Calculated properties

Task: estimate the DFT (LDA) result for ZnSnPbSe₃ (Imm2).
Answer: D(E) averaged from about 0.2 eV below to about 0.2 eV above EF 0.091 states/eV per atom

Task: estimate the DFT (PBEsol) result for NiAs-type beryllium telluride (P6₃/mmc) (at 10 GPa).
Answer: D(E) averaged from about 0.2 eV below to about 0.2 eV above EF 0.160 states/eV per atom and mean Fermi velocity ⟨vF⟩ 6.606 10⁵ m/s

Q: What does DFT (r2SCAN) give for Al₂PtCa (Cmcm)?
A: The D(E) averaged from about 0.2 eV below to about 0.2 eV above EF is 0.379 states/eV per atom.

Q: What does r²SCAN-L give for NiCuYBaO₅ (P4mm)?
A: The D(E) averaged from about 0.2 eV below to about 0.2 eV above EF is 0.432 states/eV per atom.

Task: estimate the hybrid DFT (HSE06) result for Co₄EuP₃ (P4/mmm) (on the lattice of EuCu4P3).
Answer: D(E) averaged from about 0.2 eV below to about 0.2 eV above EF 0.247 states/eV per atom, spin polarisation in the vicinity of the Fermi level 6.94 % and maximum site-projected spin moment 6.863 μ_B

Q: What does PBEsol+SOC give for AlFe₄Hf (F4̄3m) (spins up-up-down-down)?
A: The D(E) averaged from about 0.2 eV below to about 0.2 eV above EF is 1.606 states/eV per atom, the maximum site-projected spin moment is 0.840 μ_B, the maximum magnitude of the site-projected orbital moment is 0.036 μ_B and the energy difference E − E(ferromagnetic start) is 136.7 meV per Fe atom.

Q: What does DFT (PBEsol) give for RhLi₂Na₂O₄ (C2/m)?
A: The D(E) averaged from about 0.2 eV below to about 0.2 eV above EF is 0.388 states/eV per atom, the spin polarisation in the vicinity of the Fermi level is -88.87 % and the maximum site-projected spin moment is 0.539 μ_B.

Task: estimate the MGGAC result for VNi5 (Cmmm) (+3% uniaxial strain along [001]).
Answer: D(E) averaged from about 0.2 eV below to about 0.2 eV above EF 1.023 states/eV per atom

Task: estimate the DFT (r2SCAN) result for Cu₃Pt (P4/nmm).
Answer: D(E) averaged from about 0.2 eV below to about 0.2 eV above EF 0.466 states/eV per atom

Q: What does WC give for Au₃Nb₂ (I4/mmm)?
A: The D(E) averaged from about 0.2 eV below to about 0.2 eV above EF is 0.695 states/eV per atom.

Q: What does OFR2 give for Cu₂CdBaP₂ (P3̄m1) (on the lattice of BaMgCu2P2)?
A: The D(E) averaged from about 0.2 eV below to about 0.2 eV above EF is 0.106 states/eV per atom.

Q: What does rSCAN give for CuNiCo (P3m1) (at 4 GPa)?
A: The D(E) averaged from about 0.2 eV below to about 0.2 eV above EF is 0.925 states/eV per atom, the mean Fermi velocity ⟨vF⟩ is 3.481 10⁵ m/s, the spin polarisation in the vicinity of the Fermi level is -69.30 % and the maximum site-projected spin moment is 1.935 μ_B.

Task: estimate the HSE12s result for BiSnIn₂Au (P3m1) (+3% biaxial strain in the (0001) plane, other dimensions held).
Answer: D(E) averaged from about 0.2 eV below to about 0.2 eV above EF 0.407 states/eV per atom

Task: estimate the PBEsol+SOC result for GaFeNi₂N (P4/mmm).
Answer: D(E) averaged from about 0.2 eV below to about 0.2 eV above EF 0.332 states/eV per atom, maximum site-projected spin moment 1.915 μ_B and maximum magnitude of the site-projected orbital moment 0.041 μ_B

Task: estimate the rev-vdW-DF2 result for GePS (C2/m).
Answer: D(E) averaged from about 0.2 eV below to about 0.2 eV above EF 0.301 states/eV per atom

Q: What does r²SCAN+rVV10 give for Pd₃Co₅ (R3m) (at 2.5 GPa)?
A: The D(E) averaged from about 0.2 eV below to about 0.2 eV above EF is 0.828 states/eV per atom, the spin polarisation in the vicinity of the Fermi level is -66.05 % and the maximum site-projected spin moment is 2.151 μ_B.